DFT results

DFT-r2SCAN predicts that TaIr₃Sn₅ (P3m1, trigonal) has a V/N of 20.9 A^3/atom.
DFT-r2SCAN predicts that LaFe₂Si₂ (I4/mmm, tetragonal) has a V/N of 17.1 A^3/atom.